{"compound": "a-Ta2O5 slab with 4.7 surface OH per nm²", "system": "reaction [C2H3O2]H* + Ru(EtCp)2 → [C2H3O2]Ru(EtCp)* + EtCpH (Ru(EtCp)2 = bis(ethylcyclopentadienyl)ruthenium) at a full inhibitor layer of acetic acid (bound by AcOH + OH* → C2H3O2* + H2O; 3.9 per nm²), 1.27 nm² supercell, gas pressure 10 Pa", "method": "transition-state theory on optB88-vdW//r²SCAN+rVV10", "remark": "not checked against measurements; one patch of a glass that a learned potential made; the reference layer relaxed to a lower form; the slab has a lower form; with estimated vibrations", "250 °C desorption rate constant of the gaseous product, as log10(k/s⁻¹)": 8.8, "log10 of the reactive sticking coefficient at 250 °C": -9.5}
{"compound": "Mo(110) with a (2×1) array of threefold-coordinated O adatoms at a coverage of 0.5 ML", "system": "reaction Ru(EtCp)2 → C14H17Ru* + H* (by C-H scission, on the surface's metal atoms; Ru(EtCp)2 = bis(ethylcyclopentadienyl)ruthenium) at a full inhibitor layer of aniline (bound by aniline → C6H6N* + ½ H2; 3.9 per nm²), less one molecule per cell,, lateral cell area: 1.82 nm²", "method": "r²SCAN+rVV10", "Bader partial charge on the reacting C atom in the transition-state structure [e]": -0.23, "Bader partial charge on the reacting H atom in the transition-state structure [e]": -0.20}
{"compound": "a-SiO2 slab with 4.1 surface OH per nm²", "system": "H2O adsorbed on a full inhibitor layer of butyl(dimethylamino)dimethylsilane (bound by SiMe2(nBu)(NMe2) + H* → SiC6H15* + C2H7N; 2.1 per nm²), lateral cell area: 1.45 nm²", "method": "transition-state theory on optB88-vdW//r²SCAN+rVV10", "remark": "r2SCAN+rVV10 missed its lab check on layers' densities and losses; one patch of a glass that a learned potential made; the slab has a lower form", "Arrhenius activation energy of molecular desorption at 250 °C [eV]": 0.39, "decadic logarithm of the molecular desorption rate constant in s⁻¹ at 150 °C": 12.1, "decadic logarithm of the molecular desorption rate constant in s⁻¹ at 250 °C": 13.0}
{"compound": "hydroxylated monoclinic ZrO2(-111), with 4.5 bridging OH per nm², carrying the product of Mo(C6H6)2 → Mo(C6H6)* + C6H6", "system": "H2 adsorbed, 1.33 nm² cell", "method": "transition-state theory on rev-vdW-DF2//r²SCAN+rVV10", "remark": "not checked against measurements; the precursor's own reaction is doubtful", "decadic logarithm of the molecular desorption rate constant in s⁻¹ at 350 °C": 13.1, "decadic logarithm of the molecular desorption rate constant in s⁻¹ at 450 °C": 13.1}
{"compound": "wurtzite CoO(0001) with 5.7 bridging OH per nm² (a model of cobalt's native oxide)", "system": "H2O adsorbed on a full inhibitor layer of (dimethylamino)trimethylsilane (bound by SiMe3(NMe2) + H* → SiC3H9* + C2H7N; 2.8 per nm²), 1.40 nm² cell, gas at 10 Pa", "method": "transition-state theory on r²SCAN+rVV10", "remark": "this method missed its lab check on layers' densities and losses; includes a rearrangement of the surface", "log10 θ_mol,eq (fractional, non-reactive) at 250 °C": -7.7}
{"compound": "a-HfO2 slab with 6.7 surface OH per nm²", "system": "reaction SiH3(nBu) → SiH2(nBu)* + H* (with one of the surface's OH pulled off it and onto the Si in the product's settled form, so that the unit has no bond to the surface; SiH3(nBu) = butylsilane), 1.19 nm² supercell, gas pressure 10 Pa", "method": "transition-state theory on HSE06-D3(BJ)//r²SCAN+rVV10", "remark": "r2SCAN+rVV10 missed its lab check on sticking probabilities; a product has no bond to the surface, and might desorb; one patch of a glass that a learned potential made; the product can fall back, so it assumes a further step that takes 1 s; with estimated vibrations", "common logarithm of the net per-site reaction rate in s⁻¹ at 150 °C, competition from other reactions ignored": -10.0, "common logarithm of the net per-site reaction rate in s⁻¹ at 250 °C, competition from other reactions ignored": -11.0, "common logarithm of the net per-site reaction rate in s⁻¹ at 350 °C, competition from other reactions ignored": -11.7, "common logarithm of the net per-site reaction rate in s⁻¹ at 450 °C, competition from other reactions ignored": -12.2}
{"compound": "bare TiSi2 (C54) (001)", "system": "bis(ethylbenzene)molybdenum adsorbed, 1.57 nm² supercell, gas pressure 10 Pa", "method": "transition-state theory on r²SCAN+rVV10", "remark": "not checked against measurements; a structure isn't fully relaxed; the adsorbed molecule has a nearly broken bond; the slab has a lower form", "log10 θ_mol,eq (fractional, non-reactive) at 250 °C": 0.0}
{"compound": "bare Co(0001)", "system": "reaction Ru(PhEt)(Et-chd) → Ru(PhEt)* + Et-chd* (Ru(PhEt)(Et-chd) = (1-ethyl-1,4-cyclohexadiene)(ethylbenzene)ruthenium), 1.47 nm² cell", "method": "RPBE//r²SCAN+rVV10", "remark": "r2SCAN+rVV10 missed its lab check on barriers; from a constrained structure, not a true saddle", "ETS relative to the separated reactants [eV]": 0.94}
{"compound": "clean W(110)", "system": "tris(cyclopentadienyl)lanthanum adsorbed on a full inhibitor layer of (dimethylamino)trimethylsilane (bound by SiMe3(NMe2) → SiC5H14N* + ½ H2; 2.0 per nm²), less one molecule per cell,, lateral cell area: 1.48 nm²", "method": "transition-state theory on rev-vdW-DF2//r²SCAN+rVV10", "remark": "not checked against measurements; with estimated vibrations", "Arrhenius activation energy of molecular desorption at 250 °C [eV]": 2.41, "decadic logarithm of the molecular desorption rate constant in s⁻¹ at 150 °C": -9.2, "decadic logarithm of the molecular desorption rate constant in s⁻¹ at 250 °C": -3.7, "decadic logarithm of the molecular desorption rate constant in s⁻¹ at 350 °C": 0.1}
{"compound": "clean (100)-oriented TiN surface", "system": "reaction [C4H9S]* + CCTBA → [C4H9S]Co2(CO)5(C6H10)* + CO (CCTBA = dicobalt hexacarbonyl tert-butylacetylene) at a full inhibitor layer of butanethiol (bound by BuSH → C4H9S* + ½ H2; 5.6 per nm²), less one molecule per cell,, lateral cell area: 1.78 nm²", "method": "rev-vdW-DF2//r²SCAN+rVV10", "remark": "not checked against measurements; a structure isn't fully relaxed; from a constrained structure, not a true saddle; the reference layer relaxed to a lower form", "ETS relative to the separated reactants [eV]": 4.25}
{"compound": "amorphous MoO3 slab with a surface OH density of 4.1 per nm², modeling the native oxide on molybdenum", "system": "reaction O-[C4H12NSi]* + MoCl5 → O-MoCl4* + [C4H12NSi]Cl at a full inhibitor layer of bis(dimethylamino)dimethylsilane (bound by SiMe2(NMe2)2 + H* → SiC4H12N* + C2H7N; 2.0 per nm²), lateral cell area: 1.46 nm²", "method": "optB88-vdW//r²SCAN+rVV10", "remark": "not checked against measurements; one patch of a glass that a learned potential made", "ETS relative to the separated reactants [eV]": -0.13, "reaction energy from the separated reactants to the adsorbed products [eV]": -0.57, "net reaction energy with reactants and products at infinite separation [eV]": -0.14}
{"compound": "amorphous Si3N4 with 4.3 NH2 and 4.3 NH per nm², carrying the product of N-H* + CoCp2 → N-Co(C5H5)* + CpH", "system": "reaction Co(C5H5)* + H2 → CoH* + CpH, lateral cell area: 1.16 nm²", "method": "rev-vdW-DF2//r²SCAN+rVV10", "remark": "not checked against measurements; its edge-sharing tetrahedra may be unusually reactive; one patch of a glass that a learned potential made; the precursor's own reaction is doubtful; the reference surface relaxed to a lower form; the slab has a lower form", "ETS relative to the separated reactants [eV]": 0.37, "reaction energy from the separated reactants to the adsorbed products [eV]": 0.36, "net reaction energy with reactants and products at infinite separation [eV]": 1.48, "ΔE_rxn (separated reactants → separated products, surface annealed) [eV]": 1.80, "gaseous product desorption energy [eV]": 1.12}
{"compound": "clean Cu(111)", "system": "H2O adsorbed on a full inhibitor layer of octylphosphonic acid (bound by OctPO3H2 → PC8H18O3* + ½ H2; 5.4 per nm²), 1.48 nm² supercell, gas pressure 10 Pa", "method": "transition-state theory on optB88-vdW//r²SCAN+rVV10", "remark": "r2SCAN+rVV10 missed its lab check on layers' densities and losses; includes a rearrangement of the surface", "log10 θ_mol,eq (fractional, non-reactive) at 250 °C": -12.4}
{"compound": "bare Ru(0001)", "system": "bis(ethylcyclopentadienyl)ruthenium adsorbed on a full inhibitor layer of 1,3-diisopropylimidazol-2-ylidene (bound by IiPr → C9H15N2* + ½ H2; 1.9 per nm²), less one molecule per cell,, 1.57 nm² cell, gas at 10 Pa", "method": "transition-state theory on optB88-vdW//r²SCAN+rVV10", "remark": "not checked against measurements; with estimated vibrations", "log10 θ_mol,eq (fractional, non-reactive) at 250 °C": -4.2}
{"compound": "native-oxide model for ruthenium consisting of a disordered RuO2 layer on Ru(0001) with 3.8 OH per square nanometre", "system": "reaction C3H9OSi* + H2O → C3H10OSi + OH* at a full inhibitor layer of (dimethylamino)trimethylsilane (bound by SiMe3(NMe2) + H* → SiC3H9* + C2H7N; 2.5 per nm²), lateral cell area: 1.57 nm²", "method": "optB88-vdW//r²SCAN+rVV10", "remark": "r2SCAN+rVV10 missed its lab check on layers' densities and losses; a higher saddle may lie on the way; its electronic state is in doubt; one patch of a glass that a learned potential made", "energy barrier with respect to the adsorbed state [eV]": 1.12, "ETS relative to the separated reactants [eV]": 0.34}
{"compound": "amorphous WO3 with 4.1 × 10¹⁴ OH/cm² (model of W native oxide)", "system": "MoCl5 adsorbed on a full inhibitor layer of 3-hexyne (bound by hexyne + H* → C6H11*; 2.7 per nm²), less one molecule per cell,, lateral cell area: 1.46 nm²", "method": "rev-vdW-DF2//r²SCAN+rVV10", "remark": "not checked against measurements; one patch of a glass that a learned potential made", "energy of molecular adsorption, with negative values meaning bound [eV]": -0.70}
{"compound": "AlN(0001), with NH2 on three in four of the top Al atoms and NH3 on the rest, carrying the product of N-H* + Ru(acac)2(CO)2 → N-Ru(acac)(CO)2* + Hacac", "system": "reaction Ru(acac)(CO)2* + H2 → RuH(CO)2* + Hacac, 1.00 nm² cell, gas at 10 Pa", "method": "transition-state theory on rev-vdW-DF2//r²SCAN+rVV10", "remark": "not checked against measurements; the polar slab has an unscreened field; the precursor's own reaction is doubtful", "Arrhenius-form activation energy for release of the gaseous product from the surface at 250 °C [eV]": 0.65, "250 °C desorption rate constant of the gaseous product, as log10(k/s⁻¹)": 10.6}
{"compound": "Si(100)-(2×1), with one H on each dimer atom, carrying the product of Si-H* + MoO2Cl2 → Si-MoO2Cl* + HCl (with one of its O inserted into a bond of the surface)", "system": "reaction MoOCl(μ-O)* + H2 → MoHCl(OH)(μ-O)*, 1.18 nm² cell", "method": "HSE06-D3(BJ)//r²SCAN+rVV10", "remark": "not checked against measurements; a barrierless path may exist; a spin crossing wasn't calculated; its electronic state is in doubt; the path was followed in a higher electronic state; the precursor's own reaction is doubtful", "energy barrier with respect to the adsorbed state [eV]": 1.09, "largest barrier from any local minimum along the path [eV]": 1.60}
{"compound": "bare amorphous Al2O3", "system": "reaction [C6H6N]* + HfCl4 → Cl* + [C6H6N]HfCl3 at a full inhibitor layer of aniline (bound by aniline → C6H6N* + H*; 2.7 per nm²), less one molecule per cell,, 1.11 nm² cell", "method": "r²SCAN+rVV10", "remark": "not checked against measurements; one patch of a glass that a learned potential made", "net reaction energy with reactants and products at infinite separation [eV]": 0.32}
{"compound": "clean (100)-oriented TiC surface", "system": "reaction Ru(dmbd)(CO)3 → C9H9O3Ru* + H* (by C-H scission; Ru(dmbd)(CO)3 = tricarbonyl(2,3-dimethylbutadiene)ruthenium), lateral cell area: 1.21 nm²", "method": "RPBE//r²SCAN+rVV10", "remark": "not checked against measurements", "E(adsorbed products) − E(separated reactants), with the surface annealed [eV]": 1.58}